First-principles data

crystal & symmetry & method & bulk modulus B0 [GPa] \\
\hline
monoclinic Dy3SbO3 & No. 12 & DFT (r2SCAN) & 110 \\